We ran HSE06 on BaCr2O4 (#59) (remark: without scattering by spins) and found that its 300 K lattice thermal conductivity (LTC) along a from the Peierls–Boltzmann equation using HSE06 is 19.02 W/(m·K), its HSE06 phonon thermal conductivity in the b direction at 300 K from Boltzmann transport theory is 7.86 W/(m·K), its component of the lattice thermal conductivity tensor along c at 300 K (DFT-HSE06, BTE) is 20.31 W/(m·K), its mean phonon thermal conductivity κ_ph at 300 K for isotopically pure material (Boltzmann transport, HSE06) is 16.12 W/(m·K) and its phonon thermal conductivity in the direction of highest conductivity at 300 K from HSE06 Boltzmann transport calculations is 20.31 W/(m·K). We ran HSE06 on Nd2O2(O2) (#12) and found that its 300 K lattice thermal conductivity (LTC) along a from the Peierls–Boltzmann equation using HSE06 is 10.77 W/(m·K), its HSE06 phonon thermal conductivity in the b direction at 300 K from Boltzmann transport theory is 11.06 W/(m·K), its component of the lattice thermal conductivity tensor along c at 300 K (DFT-HSE06, BTE) is 8.01 W/(m·K), its phonon mean free path at 50% cumulative lattice thermal conductivity at 300 K (BTE, HSE06) is 34.3 nm, its mean phonon thermal conductivity κ_ph at 300 K for isotopically pure material (Boltzmann transport, HSE06) is 10.16 W/(m·K) and its four-phonon scattering fraction for heat-carrying phonons at 300 K (BTE, HSE06) is 5.1 %. We ran HSE06 on Cd2SeS (#156) and found that its 300 K lattice thermal conductivity (LTC) along a from the Peierls–Boltzmann equation using HSE06 is 10.12 W/(m·K), its HSE06 phonon thermal conductivity in the b direction at 300 K from Boltzmann transport theory is 10.12 W/(m·K), its component of the lattice thermal conductivity tensor along c at 300 K (DFT-HSE06, BTE) is 10.34 W/(m·K), its phonon mean free path at 50% cumulative lattice thermal conductivity at 300 K (BTE, HSE06) is 310.0 nm, its mean phonon thermal conductivity κ_ph at 300 K for isotopically pure material (Boltzmann transport, HSE06) is 10.44 W/(m·K) and its four-phonon scattering fraction for heat-carrying phonons at 300 K (BTE, HSE06) is 33.0 %. We ran HSE06+D3 on Y2Te5 (#63) (remark: without scattering by electrons; metallic, and in good metals electrons carry most of the heat; the lattice part leaves out scattering by electrons, so may be too high) and found that its 300 K lattice thermal conductivity (LTC) along a from the Peierls–Boltzmann equation using HSE06 is 5.51 W/(m·K), its HSE06 phonon thermal conductivity in the b direction at 300 K from Boltzmann transport theory is 1.30 W/(m·K), its component of the lattice thermal conductivity tensor along c at 300 K (DFT-HSE06, BTE) is 5.64 W/(m·K), its phonon thermal conductivity in the direction of highest conductivity at 300 K from HSE06 Boltzmann transport calculations is 5.64 W/(m·K) and its mean phonon thermal conductivity κ_ph at 300 K for isotopically pure material (Boltzmann transport, HSE06) is 4.25 W/(m·K).